Calculated properties

Q: What does r²SCAN give for the 193Ir Mössbauer resonance in Al3 Cu2 Ir1 Y3 (P-62m)?
A: The isomer shift against Ir metal (Ir) is 1.10 mm/s.

Task: estimate the r²SCAN result for Na3BiCd2O6 (C2/m).
Answer: nearest neighbours (Bi–O) 2.13 Å, nearest neighbours (Cd–O) 2.33 Å and nearest neighbours (Na–O) 2.38 Å

Task: estimate the r²SCAN result for Al1 Cr2 (P-3m1).
Answer: states at the Fermi level 0.044 per eV per atom

Task: estimate the r²SCAN result for Ni2Pt6Al (P42/mnm).
Answer: resistivity times mean free path along worst axis 12.1 ×10⁻¹⁶ Ω m² and spin polarisation of current -4 %